First-principles data

Within DFT-r2SCAN, a nearest-neighbor O_i–Hf_In pair in monoclinic InGaZnO4 (P2/m) (ordered cation arrangement, at the In site with 6 O nearest neighbours, mean distance 2.19 Å, net magnetization 1 μB in charge state 0 and 0 μB in charge state -1) (remark: one charge is never the lowest (negative U); such barriers missed their lab check, and real ones can be far lower) is found to have an Eb,n (classical, CC diagram, q = 0 before capture) of 0.18 eV, a Marcus activation energy for electron capture by the defect in charge state 0 of 0.15 eV and a hole capture barrier from Marcus theory (initial charge state -1) of 0.01 eV.
Si(NHSiH3)F2-NHSiH3 + HO2⁻ (O-O intact) in aqueous solution, Si-N bond cleavage (silicon nitride cluster model) (associative pathway, 3 additional explicit waters, etchant concentration 1 mol/L) was studied in r²SCAN-D4/SMD//B3LYP-D4 (remark: this method missed its lab check), where its ΔG of the reactant complex vs. separated reactants (25 °C) equals 11.2 kJ mol⁻¹, its ΔG of TS1 for Si-O bond formation at 25 °C with respect to the separate reactants equals 22.0 kJ mol⁻¹, its relative free energy ΔG of the adduct IM1 at 25 °C (separated reactants taken as zero) equals -33.0 kJ mol⁻¹, its ΔG(IM2) relative to isolated reactants (adduct, T = 25 °C) equals -4.5 kJ mol⁻¹, its ΔG‡ for Si-N bond cleavage via TS3 measured from the separated reactants at 25 °C equals 11.2 kJ mol⁻¹ and its ΔGPC relative to isolated reactants (T = 25 °C) equals -59.4 kJ mol⁻¹.
Within r²SCAN ΔSCF on HSE06 geometries, an O atom (bonded to 1 Si at 1.59 Å and 1 Ga at 1.79 Å with an angle of 121°; 3.0 Å from the defect's centre; 1.3 Å into the amorphous SiO2 from the interface at the N face (000-1) of GaN) at an N dangling bond (backed by three Ga) with O in place of the N (charge 0; 1.0 Å into the GaN from the interface at the N face (000-1) of GaN) in a stack of GaN/SiO2 heterostructure formed on the polar surfaces of GaN (remark: atoms' shifts narrowly missed their lab check; one small model of the interface) is found to have an O 1s core-level shift relative to the same atom in the defect-free structure of -0.11 eV.
Within r²SCAN+rVV10, a bilayer of WSiGeN4 (N-Si-N-W-N-Ge-N from the bottom) on MoSi2N4 in AbBcBbA CaAbAaC stacking (stacking sequence read from the bottom up, capital letters denote anions, lattice-matched by strain) (remark: not checked against measurements) is found to have a total energy relative to AbBcBbA BcCaCcB stacking of -0.02 meV per unit cell, an interlayer separation measured between the facing planes of atoms of 2.987 angstrom, a ΔV (top vacuum − bottom vacuum) of -703.0 mV, an interlayer shear frequency ωS in the rigid-layer model of 17.2 cm^-1, an interlayer breathing mode frequency in the rigid-layer approximation of 30.8 cm^-1 and an interlayer charge transfer (electrons moved from the lower to the upper layer) of 2.94 ×10¹² cm⁻².